DFT results

(100) ZnNiPtHf surface (space group I-4m2), 7.9 Å thick film by DFT-PBEsol => work function φ 4.39 eV
Ni5AlSe2 (space group I4/mmm), sheet, 1 layer by r2SCAN+D3(BJ) => work function φ 4.90 eV
V3Mo2Cr4 (space group P-3m1), (10-10) surface, 10.8 Å film by DFT (r2SCAN) => work function φ 4.01 eV
(10-11) PtIr surface (space group R-3m), 4.7 Å thick film by DFT-PBEsol => work function φ 5.61 eV
(100) Rh2YAs2 surface (space group P4/nmm), 6.2 Å thick film by DFT-PBEsol => work function φ 4.24 eV
(110) RhTa2Zr2 surface (space group I4/mmm), 7.0 Å thick film by r2SCAN+D3(BJ)+SOC => work function φ 4.20 eV
NbTaSi, slab cut parallel to the (110) plane, ~9 Å thick ({112} of the parent tetragonal lattice) by DFT-PBEsol => work function φ 4.02 eV
(100) Cu2Co5 surface (space group Immm), 6.2 Å thick film by DFT-PBEsol => work function φ 4.57 eV